Calculated properties

mBJ predicts that ordered Sn₀.₂Si₀.₈C (space group P3m1) has a theoretical largest energy gap near the Fermi level of 1.605 eV and a theoretical HOMO-LUMO energy gap ΔE_HL of 1.605 eV.

PBEsol gives a neutral Y-on-Sc antisite (site 1 of 2) in YSc2InN4 (space group R3m) (32-atom cell) a theoretical largest energy gap near the Fermi level of 0.639 eV and a theoretical HOMO-LUMO energy gap ΔE_HL of 0.639 eV.